With optB88-vdW//r2SCAN+rVV10, we obtain for the reaction MoOCl3* + H2 → MoHCl3(OH)* on amorphous SiO₂ with 4.1 OH per nm² plus the O-MoOCl₃* groups left by O-H* + MoOCl₄ → O-MoOCl₃* + HCl (slab cell with a surface area of 1.45 nm²) (remark: not checked against measurements; one patch of a glass that a learned potential made; the slab has a lower form) an Ea from the adsorbed state of 2.27 eV, a transition-state energy referenced to the reactants at infinite separation of 2.24 eV and an E(adsorbed products) − E(separated reactants) of 1.18 eV. With HSE06-D3(BJ)//r2SCAN+rVV10, we obtain for the etch step (*Ge)(*Si)(*SiH)SiF + HF(g) + H2O(g) → (*Ge)(*SiH)SiF2 + *SiH + H2O(g) (HF breaking the Si-Si back bond, with H2O as the proton's relay; Ge in place of one of the site's Si neighbours) on H-terminated Si(100)-(2×1), one H per dimer atom (A = 1.18 nm² per surface cell) (remark: r2SCAN+rVV10 missed its lab check on barriers; a higher saddle may lie on the way; the saddle covers only a later part of the step) an intrinsic activation energy (relative to the adsorbed reactant) of 1.29 eV and an energy of the TS referenced to the separated reactants of 0.51 eV.